Simulation summary

Cs3I6La (P42/m, no. 84) | r²SCAN+rVV10 | mean Bader charge (Cs): 0.83 e | mean Bader charge (La): 1.88 e | mean Bader charge (I): -0.73 e
ordered SrMg0.5Zn0.5 (P4/mmm, no. 123) | DFT (r2SCAN) | mean Bader charge (Sr): 1.18 e | mean Bader charge (Mg): -0.94 e | mean Bader charge (Zn): -1.41 e
Ni2Pd3Ti4 (C2/m, no. 12) | DFT (r2SCAN) | mean Bader charge (Ti): 1.30 e | mean Bader charge (Ni): -0.84 e | mean Bader charge (Pd): -1.18 e
AgCl4Li (C2/c, no. 15) | r²SCAN+rVV10 | mean Bader charge (Li): 0.91 e | mean Bader charge (Ag): 0.93 e | mean Bader charge (Cl): -0.46 e
AuRh2Y6 (Immm, no. 71) | DFT (r2SCAN) | mean Bader charge (Y): 1.20 e | mean Bader charge (Rh): -2.26 e | mean Bader charge (Au): -2.68 e
Co8W (I4/mmm, no. 139) | DFT (r2SCAN) | mean Bader charge (W): 0.56 e | mean Bader charge (Co): -0.07 e
Na2S6Sc2Ti (C2/m, no. 12) | DFT (r2SCAN) | mean Bader charge (Na): 0.87 e | mean Bader charge (Sc): 1.87 e | mean Bader charge (Ti): 1.92 e | mean Bader charge (S): -1.23 e
Au4Sc3Zn2 (Amm2, no. 38) | DFT (r2SCAN) | mean Bader charge (Sc): 1.67 e | mean Bader charge (Au): -1.30 e | mean Bader charge (Zn): 0.10 e
Cu12Zn5Ga2 (C2/m) | DFT (r2SCAN) | mean Bader charge (Cu): -0.13 e | mean Bader charge (Zn): 0.21 e | mean Bader charge (Ga): 0.24 e
ordered Ni3Sb0.8As0.2 (P4/mmm, no. 123) | DFT (r2SCAN) | mean Bader charge (Ni): -0.07 e | mean Bader charge (Sb): 0.31 e | mean Bader charge (As): -0.20 e
AgPdSi2Y (I-4m2, no. 119) | DFT (r2SCAN) | mean Bader charge (Y): 1.75 e | mean Bader charge (Pd): -0.77 e | mean Bader charge (Ag): -0.42 e | mean Bader charge (Si): -0.28 e
CeCsFeSe3 (Cmcm, no. 63) | r²SCAN+rVV10 | mean Bader charge (Cs): 0.81 e | mean Bader charge (Ce): 1.78 e | mean Bader charge (Fe): 0.84 e | mean Bader charge (Se): -1.14 e
C6H6AgNO2 (P21/c) | r²SCAN+rVV10 | mean Bader charge (Ag): 0.73 e | mean Bader charge (C): 0.46 e | mean Bader charge (O): -1.22 e | mean Bader charge (N): -1.37 e | mean Bader charge (H): 0.05 e
Zr3ZnC (Cmcm) | DFT (r2SCAN) | mean Bader charge (Zr): 1.31 e | mean Bader charge (Zn): -1.64 e | mean Bader charge (C): -2.29 e
AgNiPd4 (P4/mmm, no. 123) | DFT (r2SCAN) | mean Bader charge (Ni): 0.36 e | mean Bader charge (Pd): -0.12 e | mean Bader charge (Ag): 0.13 e
Rb2Pa2PuSe6 (C2/m) | r²SCAN+rVV10 | mean Bader charge (Rb): 0.81 e | mean Bader charge (Pa): 2.06 e | mean Bader charge (Pu): 1.59 e | mean Bader charge (Se): -1.22 e
Ba2Bi5Zn (I4mm, no. 107) | r²SCAN+rVV10 | mean Bader charge (Ba): 1.23 e | mean Bader charge (Zn): 0.00 e | mean Bader charge (Bi): -0.49 e
Ag3CuTi8 (P4/mmm, no. 123) | DFT (r2SCAN) | mean Bader charge (Cu): -1.20 e | mean Bader charge (Ag): -1.00 e
RbAsF4 (P21) | DFT (r2SCAN) | mean Bader charge (Rb): 0.93 e | mean Bader charge (As): 2.04 e | mean Bader charge (F): -0.74 e
Ga2GeRaSe6 (P1, no. 1) | r²SCAN+rVV10 | mean Bader charge (Ra): 1.57 e | mean Bader charge (Ga): 1.06 e | mean Bader charge (Ge): 1.02 e | mean Bader charge (Se): -0.78 e
Ti3RhZn2 (P4mm) | DFT (r2SCAN) | mean Bader charge (Ti): 0.92 e | mean Bader charge (Rh): -1.19 e | mean Bader charge (Zn): -0.71 e
C5H7NO5S (P21/c, no. 14) | r²SCAN+rVV10 | mean Bader charge (C): 0.56 e | mean Bader charge (H): 0.11 e | mean Bader charge (O): -1.19 e | mean Bader charge (N): -0.72 e | mean Bader charge (S): 3.12 e
B2Ba2CaO6 (R-3m, no. 166) | DFT (r2SCAN) | mean Bader charge (Ba): 1.61 e | mean Bader charge (Ca): 1.60 e | mean Bader charge (B): 2.39 e | mean Bader charge (O): -1.60 e
Br9Cs5Nb2S4 (Immm, no. 71) | r²SCAN+rVV10 | mean Bader charge (Cs): 0.84 e | mean Bader charge (Nb): 1.79 e | mean Bader charge (S): -0.40 e | mean Bader charge (Br): -0.69 e
Al3Mo4 (I4/mmm, no. 139) | DFT (r2SCAN) | mean Bader charge (Mo): -0.58 e | mean Bader charge (Al): 0.78 e
Ir2TaV (P4/mmm, no. 123) | DFT (r2SCAN) | mean Bader charge (Ta): 1.46 e | mean Bader charge (V): 1.15 e | mean Bader charge (Ir): -1.30 e
KLiMnS2 (I-4m2) | DFT (r2SCAN) | mean Bader charge (K): 0.84 e | mean Bader charge (Li): 0.87 e | mean Bader charge (Mn): 1.10 e | mean Bader charge (S): -1.40 e
Au5GaPd2 (Pbam, no. 55) | DFT (r2SCAN) | mean Bader charge (Pd): -0.06 e | mean Bader charge (Au): -0.13 e | mean Bader charge (Ga): 0.76 e
Y5AsTe4 (I4/mmm) | r²SCAN+rVV10 | mean Bader charge (Y): 1.64 e | mean Bader charge (As): -2.05 e | mean Bader charge (Te): -1.54 e
MnPTa (Pnma, no. 62) | DFT (r2SCAN) | mean Bader charge (Ta): 1.21 e | mean Bader charge (Mn): 0.34 e | mean Bader charge (P): -1.55 e
TiMn6Sn6 (P6/mmm) | DFT (r2SCAN) | mean Bader charge (Ti): 1.20 e | mean Bader charge (Mn): 0.28 e | mean Bader charge (Sn): -0.48 e
H6KNiRb (P3m1, no. 156) | r²SCAN+rVV10 | mean Bader charge (Rb): 0.81 e | mean Bader charge (K): 0.83 e | mean Bader charge (Ni): 0.42 e | mean Bader charge (H): -0.34 e